First-principles data

Compound	Symmetry	Theory	Computed bandgap [eV]
cubic Sr<sub>2</sub>ScNbO<sub>6</sub> (strontium scandium niobium oxide)	Fm-3m	rSCAN	3.3